Simulation summary

Calculations on titanium telluride (TiTe2) in Pa-3 with HSE06+D3(BJ) (remark: doubtful: it includes the strain energy of another functional's geometry) yield an E − E_1T of 126.6 meV per atom.
Calculations on chromium sulfide (CrS2) in Pa-3 with SevenNet-l3i5 (machine-learned potential) (remark: doubtful: it includes the strain energy of another functional's geometry) yield an E − E_1T of 23.92 meV per atom.